With PBEsol, we obtain for monoclinic BaCaTi<sub>2</sub>O<sub>6</sub> [No. 6] (under an applied pressure of 8 GPa) a longest distance from Ti to its first shell of neighbours of 2.014 Å and a change in volume of -4.661 %.

With PBE, we obtain for orthorhombic KLaTi<sub>2</sub>O<sub>6</sub> [No. 38] (+1% [001] uniaxial strain) a longest distance from Ti to its first shell of neighbours of 2.120 Å and a mean transverse strain of -0.131 %.

With PBEsol, we obtain for TiGeSi2N4O2 [P1] (-1% uniaxial strain along [010]) a longest distance from Ti to its first shell of neighbours of 1.921 Å and a mean transverse strain of 0.221 %.

With PBE, we obtain for HfTi2Ta3N6 [Pmm2] a longest distance from Ti to its first shell of neighbours of 2.265 Å.

Calculations on monoclinic hafnium titanate [No. 12] ((001) in-plane biaxial strain of +3%) with PBEsol yield a longest distance from Ti to its first shell of neighbours of 2.060 Å and a strain normal to the (001) plane of -1.644 %.

Calculations on Ti2N2O [Cmc21] (-1% uniaxial strain along [100]) with PBEsol yield a longest distance from Ti to its first shell of neighbours of 1.913 Å and a mean transverse strain of 0.443 %.

With PBE, we obtain for orthorhombic Ti<sub>2</sub>MoVSi<sub>4</sub> [No. 25] ((010) in-plane biaxial strain of +1.5%) a longest distance from Ti to its first shell of neighbours of 2.982 Å and a strain normal to the (010) plane of -1.164 %.

Calculations on orthorhombic HfZr<sub>2</sub>TiN<sub>4</sub> [No. 25] (+0.75% [100] uniaxial strain) with PBE yield a longest distance from Ti to its first shell of neighbours of 2.255 Å and a mean transverse strain of -0.200 %.

With PBE+D3(BJ), we obtain for monoclinic TiMoS<sub>4</sub> [No. 10] ((001) in-plane biaxial strain of +3%) a longest distance from Ti to its first shell of neighbours of 2.430 Å and a strain normal to the (001) plane of -1.273 %.

Calculations on monoclinic Ti<sub>3</sub>VO<sub>8</sub> [No. 12] (-1.5% [010] uniaxial strain) with PBEsol yield a longest distance from Ti to its first shell of neighbours of 1.986 Å and a mean transverse strain of 0.509 %.

Calculations on triclinic SbTiNbO<sub>6</sub> [No. 2] ((001) in-plane biaxial strain of -1%) with r²SCAN yield a longest distance from Ti to its first shell of neighbours of 2.143 Å and a strain normal to the (001) plane of 0.663 %.

With r²SCAN, we obtain for NbTi3Si2Ge2 [Pmmm] (+1% uniaxial strain along [001]) a longest distance from Ti to its first shell of neighbours of 2.984 Å and a mean transverse strain of -0.410 %.

With PBE, we obtain for monoclinic WTi<sub>3</sub>Si<sub>4</sub> [No. 6] (under an applied pressure of 2.5 GPa) a longest distance from Ti to its first shell of neighbours of 2.731 Å and a change in volume of -1.455 %.

Calculations on monoclinic Hf<sub>3</sub>ZrTi<sub>2</sub>N<sub>6</sub> [No. 6] ((001) in-plane biaxial strain of -1.5%) with PBE yield a longest distance from Ti to its first shell of neighbours of 2.230 Å and a strain normal to the (001) plane of 1.195 %.

Calculations on tetragonal SrPbTi<sub>2</sub>O<sub>6</sub> [No. 107] (-2.25% [001] uniaxial strain) with PBEsol (remark: doubtful) yield a longest distance from Ti to its first shell of neighbours of 2.059 Å.

With PBE, we obtain for monoclinic HfTi<sub>3</sub>O<sub>8</sub> [No. 12] (-1.6% [001] uniaxial strain) a longest distance from Ti to its first shell of neighbours of 2.036 Å and a mean transverse strain of 0.571 %.

Calculations on orthorhombic TiNiAl<sub>4</sub> [No. 38] with PBEsol yield a longest distance from Ti to its first shell of neighbours of 2.951 Å.

With PBEsol, we obtain for orthorhombic TiW [No. 65] (-1.5% [010] uniaxial strain) a longest distance from Ti to its first shell of neighbours of 2.728 Å and a mean transverse strain of 0.552 %.

Calculations on monoclinic TiSn<sub>2</sub>Si<sub>3</sub>O<sub>12</sub> [No. 3] ((100) in-plane biaxial strain of +2%) with PBEsol yield a longest distance from Ti to its first shell of neighbours of 1.807 Å and a strain normal to the (100) plane of -0.725 %.

With r²SCAN, we obtain for orthorhombic TiNbRu<sub>4</sub>IrAl<sub>3</sub> [No. 38] ((100) in-plane biaxial strain of -2.25%) a longest distance from Ti to its first shell of neighbours of 3.175 Å and a strain normal to the (100) plane of 2.105 %.

With PBEsol, we obtain for orthorhombic Ti<sub>3</sub>MoAl<sub>8</sub> [No. 44] a longest distance from Ti to its first shell of neighbours of 3.048 Å.

With PBE, we obtain for monoclinic WTiO<sub>4</sub> [No. 12] ((001) in-plane biaxial strain of -0.5%) a longest distance from Ti to its first shell of neighbours of 1.976 Å and a strain normal to the (001) plane of 0.260 %.

Calculations on orthorhombic TiTaCo<sub>2</sub>Si<sub>2</sub> [No. 31] (+1.5% [001] uniaxial strain) with PBEsol yield a longest distance from Ti to its first shell of neighbours of 2.868 Å and a mean transverse strain of -0.447 %.

Calculations on orthorhombic BTO ((001) in-plane biaxial strain of -1.6%) with PBEsol yield a longest distance from Ti to its first shell of neighbours of 2.152 Å and a strain normal to the (001) plane of 0.896 %.